[optB88-vdW//rev-vdW-DF2] reaction Ti(CH3)2Cp2* → Ti(CH2)(CH3)Cp2* + H* on Si-terminated C54-TiSi2(111) precovered with 17.6 Ti per nm², 1.82 nm² surface supercell (remark: the same calculation in rev-vdW-DF2 missed its lab check on clean surfaces' barriers; the program warned about an electronic state; it binds differently on the clean surface): coverage-induced shift of the transition-state energy from its clean-surface value, both relative to the gas phase = -2.33 eV
[r2SCAN+rVV10//rev-vdW-DF2] the reaction NbCl5* + Si* → NbCl4* + SiCl* on Si-terminated NbSi2(10-12) precovered with 13.7 Si per nm², 1.53 nm² cell (remark: the same calculation in rev-vdW-DF2 missed its lab check on clean surfaces' barriers; the layer has a lower arrangement that the search missed; the clean surface was searched harder than the layer): coverage-induced shift of the transition-state energy from its clean-surface value, both relative to the gas phase = 0.97 eV
[r2SCAN+rVV10//rev-vdW-DF2] CH₃CH(CH₃)OH(a) → CH₃CH(CH₂)OH(a) + H(a) on Ru(0001) precovered with 1.3 1,5-COD/nm², 1.59 nm² cell, cod: 1,5-cyclooctadiene (remark: the same calculation in rev-vdW-DF2 missed its lab check on clean surfaces' barriers; the clean surface's cell may differ in width): coverage-induced shift of the transition-state energy from its clean-surface value, both relative to the gas phase = 0.33 eV
[optB88-vdW//rev-vdW-DF2] elementary step SiHI₂* → SiI₂* + H* on the Si termination of Mo₃Si(110) at 14.8 nm⁻² F precoverage, 1.35 nm² surface supercell (remark: the same calculation in rev-vdW-DF2 missed its lab check on clean surfaces' barriers; the layer has a lower arrangement that the search missed; the surface itself rearranges; the layer rearranges into a higher form than its reference, and a lower one may exist; may include a further rebuilding of the surface): coverage-induced shift of the transition-state energy from its clean-surface value, both relative to the gas phase = 1.48 eV
[optB88-vdW//rev-vdW-DF2] reaction MoHCp(CO)3* → MoH(cyclo[CCHCHCHCH])(CO)3* + H* on Mo(110) precovered with 1.7 (Cp) per nm², 1.75 nm² surface supercell (remark: the same calculation in rev-vdW-DF2 missed its lab check on clean surfaces' barriers; the barrier may be too high, as the path starts above the reactants' lowest state; the clean surface's value is doubtful; it binds differently on the clean surface): coverage-induced shift of the transition-state energy from its clean-surface value, both relative to the gas phase = -0.19 eV
[optB88-vdW//rev-vdW-DF2] reaction AlI3* → AlI2* + I* on Al-terminated θ-CuAl2(001) precovered with 15.7 Al per nm², 1.46 nm² surface supercell (remark: the same calculation in rev-vdW-DF2 missed its lab check on clean surfaces' barriers; the clean surface's value is doubtful): coverage-induced shift of the transition-state energy from its clean-surface value, both relative to the gas phase = 0.28 eV
[r2SCAN+rVV10//rev-vdW-DF2] reaction Rh(EtCp)(chd)* → Rh(cyclo[C(CHCH3)CHCHCHCH])(chd)* + H* on Rh(211) precovered with 11.2 H per nm², 1.78 nm² cell, chd: 1,3-cyclohexadiene (remark: the same calculation in rev-vdW-DF2 missed its lab check on clean surfaces' barriers; the slab's lower magnetic state isn't used; it binds differently on the clean surface): coverage-induced shift of the transition-state energy from its clean-surface value, both relative to the gas phase = 0.44 eV
[optB88-vdW//rev-vdW-DF2] SiH₄* → SiH₃* + H*, Co/Si-terminated CoSi(100), 0.6 iPr-dad nm⁻² precoverage, 1.56 nm² cell, iPr-dad: 1,4-diisopropyl-1,4-diazabutadiene (remark: the same calculation in rev-vdW-DF2 missed its lab check on clean surfaces' barriers; the saddle has no imaginary mode on a rigid slab; the saddle is mainly another motion than the bond's breaking; the clean surface's value is doubtful; the clean surface's cell may differ in width): coverage-induced shift of the transition-state energy from its clean-surface value, both relative to the gas phase = -0.13 eV
[rev-vdW-DF2] the reaction SiH3N(CH3)2* → N(CH3)2* + SiH3* on Si-terminated NiSi2(111) precovered with 3.5 N(CH3)2 per nm², 1.15 nm² cell (remark: this method missed its lab check on clean surfaces' barriers; the layer rearranges into a higher form than its reference, and a lower one may exist; it binds differently on the clean surface; the clean surface's value is doubtful): coverage-induced shift of the transition-state energy from its clean-surface value, both relative to the gas phase = 1.51 eV
[optB88-vdW//rev-vdW-DF2] reaction AlH3(N(CH3)3)* → AlH2(N(CH3)3)* + H* on Ir(111) precovered with 1.9 hfac per nm², 1.61 nm² cell, hfac: hexafluoroacetylacetonate (remark: the same calculation in rev-vdW-DF2 missed its lab check on clean surfaces' barriers; the clean surface's value is doubtful; the clean surface's cell may differ in width): coverage-induced shift of the transition-state energy from its clean-surface value, both relative to the gas phase = -0.54 eV
[optB88-vdW//rev-vdW-DF2] Si₃H₈* + I* → SiH₃SiH₂SiH₂* + HI* on Si-terminated tetragonal MoSi₂(112) at a precoverage of 5.6 I/nm², 1.24 nm² surface supercell (remark: the same calculation in rev-vdW-DF2 missed its lab check on clean surfaces' barriers; the barrier may be far too high, as the path may not begin at the reactant's lowest pose; the surface itself rearranges; the layer rearranges into a higher form than its reference, and a lower one may exist; the search may have missed a lower arrangement of the layer): coverage-induced shift of the transition-state energy from its clean-surface value, both relative to the gas phase = 1.35 eV
[RPBE//rev-vdW-DF2] the reaction Si2Cl6* → 2 SiCl3* on Ni/Si-terminated NiSi(111) precovered with 1.7 CH2CHCH2 per nm², 1.16 nm² cell (remark: the layer rearranges into a higher form than its reference, and a lower one may exist; DFT didn't follow the whole path; the clean surface's value is doubtful; it binds differently on the clean surface): coverage-induced shift of the transition-state energy from its clean-surface value, both relative to the gas phase = 1.06 eV